Simulation summary

Compound  Symmetry  Case  Theory  Result
ReMoS3Se  P3m1, No. 156  ε_biax = +1.5% in the (0001) plane, all other strains zero  PBE+D3(BJ)  mean distance to the closest neighbouring atom 2.423 Å; minimum distance from Mo to its nearest neighbors 2.409 Å; longest center-to-vertex distance in the Mo coordination polyhedron 2.411 Å
Ga2ZrCaSi2  Imm2, No. 44  -  PBE  computed band-gap energy 0.00 eV
CuLi4AsF3  P6/mmm, No. 191  -  r²SCAN  density of states within about 0.2 eV of the Fermi energy 0.448 states/eV per atom
AlYS3  R-3c, No. 167  -  PBE  volume per atom 19.7 A^3/atom